DFT-PBEsol predicts that ScPb2TaO6 (Pmm2) has an electron effective mass of 0.32 m₀.

DFT-PBE predicts that LuAgPF (R3m) has a V/N of 17.0 Å^3/atom.

PBE+D3(BJ) predicts that In3GaSe4 (P3m1) (+2% biaxial strain in the (0001) plane) has a length of lattice vector a of 4.045 Å, a cell parameter along the c axis of 16.36 Å, a mass per unit volume of 5.230 g/cm³, a mean NN distance of 2.634 Å, a distance from gallium to the closest atom in its first coordination shell of 2.564 Å and a distance from Ga to its farthest first-shell neighbor of 2.632 Å.

DFT-PBE gives Mg2LaNbO6 (C2/m) an average distance from the Mg site to its 5 nearest neighbors of 2.047 Å.

DFT-PBEsol gives Pb2Si3C3Sn2 (R3m) (on the lattice of Ge2Si3C3Sn2) a mean NN distance of 2.148 Å and an average first-shell bond length around the Pb site of 2.763 Å.

GW (G0W0 from PBE) gives SnSiO4 (Pnc2) a theoretical energy gap of 4.50 eV.

SevenNet-0 (machine-learned potential) gives WZn3 (Pm-3m) a bulk elastic modulus of 141 GPa.

DFT (LDA) gives Nb5Se4 (I4/m) (remark: doubtful: it includes the strain energy of another functional's geometry) a heat of formation of -0.75 eV atom⁻¹.

DFT-PBE predicts that PdGeAs (F-43m) (on the lattice of NiGeAs) has an average DOS within approximately ±0.2 eV of the Fermi level of 0.503 states/eV per atom and a mean Fermi velocity ⟨v_F⟩ of 7.286 10⁵ m/s.

r2SCAN+rVV10 gives SbTaC2 (P63mc) (remark: doubtful: it includes the strain energy of another functional's geometry) a heat of formation of 0.59 eV atom⁻¹.

DFT-PBEsol gives LaTaN2O (Fmmm) (+2% uniaxial strain along [010]) (remark: doubtful) a hole effective mass (harmonic mean over directions) of 0.298 m₀.

PBE+D3(BJ) gives NaH4N3C3O4 (P-1) (-1% uniaxial strain along [001]) a distance from O to its farthest first-shell neighbor of 1.258 Å and a mean strain normal to the load axis of 0.382 %.

MACE-MPA-0 (machine-learned potential) predicts that Ba2ZrSnO6 (Fm-3m) has a V/N of 15.0 Å^3/atom.

DFT-r2SCAN predicts that palladium(II) selenide (Fm-3m) has an average DOS within approximately ±0.2 eV of the Fermi level of 0.562 states/eV per atom, a mean Fermi velocity ⟨v_F⟩ of 9.523 10⁵ m/s, a shear modulus (VRH average) of 29.95 GPa, a Young's modulus E in the Hill approximation of 82.97 GPa, a C11 of 231.2 GPa and a C12 of 65.23 GPa.

Experimentally, unstrained Cu0.75Ni0.25 (alloy, Fm-3m) has a band gap of 0 eV (metallic, no gap). DFT-PBEsol predicts that NiCu3 (Cmmm) (+1.2% biaxial strain in the (100) plane) has a theoretical energy gap of 0.00 eV.

DFT-PBEsol predicts that TaW3Mo2 (Amm2) (+6.75% shear strain between [100] and [001]) has a theoretical energy gap of 0.00 eV.

MACE-MPA-0 (machine-learned potential) gives wurtzite BP (P63mc) (-3% uniaxial strain along [11-20]) a softest optical mode frequency at q = 0 (negative if unstable) of 189.1 1/cm.

DFT-PBEsol gives Ti3VO8 (Cmmm) (+1.2% biaxial strain in the (001) plane) a theoretical energy gap of 0.00 eV.

DFT-PBE predicts that GaAlPSb (Pmm2) (remark: without LO-TO splitting) has a highest-frequency Γ mode without LO–TO splitting of 377 1/cm.

DFT-PBE predicts that HfSi5C6 (P3m1) (remark: doubtful: it includes the strain energy of another functional's geometry) has a heat of formation of -0.18 eV atom⁻¹.

DFT (LDA) predicts that In3Al4P3As4 (R3m) (+1.6% uniaxial strain along [0001]) has a theoretical smallest valence-to-conduction band gap at the same k-point of 0.589 eV.

DFT-PBE predicts that Ni2InSn (Fm-3m) has a softest optical mode frequency at q = 0 (negative if unstable) of 86.61 1/cm.

DFT-PBE predicts that Zn3Ga2O6 (R3m) (+1.5% shear strain between [11-20] and [1-100]) has a theoretical smallest valence-to-conduction band gap at the same k-point of 0.860 eV.

Experimentally, Ba2OTe (P4/nmm) has an optical gap of 3.0 eV (approximate value). DFT-HSE06 predicts that Ba2OTe (P3m1) has a theoretical smallest valence-to-conduction band gap at the same k-point of 2.018 eV.

PBE+D3(BJ) gives ZrPCl (P3m1) (+0.8% biaxial strain in the (0001) plane) a softest optical mode frequency at q = 0 (negative if unstable) of 131.4 1/cm, a mean clamped-ion dielectric constant of 9.746 and a directionally averaged long-wavelength refractive index of 3.122.

GFN1-xTB (tight binding) gives TaWMo2Se8 (Pmm2) (+0.75% biaxial strain in the (010) plane) an average DOS within approximately ±0.4 eV of the Fermi level of 0.296 states/eV per atom, an E(ε) − E(0) of 1.173 meV per atom and an average in-plane stress (σ_xx + σ_yy)/2 (tensile > 0) of 1.270 GPa.

DFT (LDA) predicts that Mo3SnS8 (Pmm2) (+1.2% biaxial strain in the (010) plane) (remark: doubtful: the average over energy may be far from the value at the Fermi level itself, and can even change the other way) has an average DOS within approximately ±0.4 eV of the Fermi level of 0.226 states/eV per atom.

revTPSS gives NiCu7In4 (P-3m1) (at 8 GPa) an average DOS within approximately ±0.4 eV of the Fermi level of 0.253 states/eV per atom.

WC predicts that yttrium scandate (R32) has a theoretical smallest valence-to-conduction band gap at the same k-point of 4.430 eV.

MACE-MPA-0 (machine-learned potential) predicts that NbTaV2O8 (Pm) (+1% biaxial strain in the (001) plane) has a V/N of 11.7 Å^3/atom.

DFT-PBEsol predicts that BaSrZr2O6 (Pmm2) has an elastic Debye temperature θ_D of 518.8 K.

DFT-PBE gives Ti3V2Si3 (P63/mcm) (-2% biaxial strain in the (10-10) plane) an average DOS within approximately ±0.4 eV of the Fermi level of 0.643 states/eV per atom.